Computed values

formula	case	functional	remark	minimum non-bonding separation of adsorbate F from surface S [angstrom]	largest adsorption-induced change in F-F bond length [angstrom]
freestanding MoS$_2$ monolayer with adsorbed F$_2$	adsorbed as the whole molecule, 0.72 per square nanometre	r2SCAN+rVV10	at best metastable, as a reacted form is lower in r2SCAN+rVV10	3.33	0.004